Simulation summary

Crystal & Space group & Theory & Result \\
\hline
Si2C2H & P3m1 & the study of doping limits (r2SCAN+rVV10, against HSE06's band edges) & p-type doping limit above the VBM 0.08 eV; n-type doping limit below the CBM -1.01 eV \\
lithium magnesium niobium oxide Li$_2$MgNb$_4$O$_8$ & P2/m & the study of doping limits (r2SCAN, against HSE06's band edges) & p-type doping limit above the VBM 0.11 eV; n-type doping limit below the CBM 1.42 eV \\
wurtz-stannite Li$_2$CdSnS$_4$ & - & the study of doping limits (r2SCAN, against HSE06's band edges) & p-type doping limit above the VBM 1.01 eV; n-type doping limit below the CBM 0.58 eV \\
ordered InSb$_{0.5}$P$_{0.5}$ & I$\bar{4}$2d & the study of doping limits (r2SCAN+rVV10, against HSE06's band edges) & p-type doping limit above the VBM -0.63 eV; n-type doping limit below the CBM -0.78 eV \\
Y2Pt2O7 & Fd-3m & the study of doping limits (r2SCAN, against HSE06's band edges) & p-type doping limit above the VBM -0.83 eV; n-type doping limit below the CBM 0.13 eV \\
La3Si6N11 & P4bm & the study of doping limits (r2SCAN, against HSE06's band edges) & p-type doping limit above the VBM 1.01 eV; n-type doping limit below the CBM 0.64 eV \\
potassium sodium lithium silicide K$_{27}$NaLi$_4$Si$_{32}$ & R3 & the study of doping limits (r2SCAN, against HSE06's band edges) & p-type doping limit above the VBM 1.13 eV; n-type doping limit below the CBM 0.43 eV; min(n-type doping limit below CBM, p-type doping limit above VBM) 0.43 eV \\
TlIn$_3$As$_2$P$_2$ & Cmm2 & the study of doping limits (r2SCAN, against HSE06's band edges) & p-type doping limit above the VBM -0.22 eV; n-type doping limit below the CBM -1.14 eV \\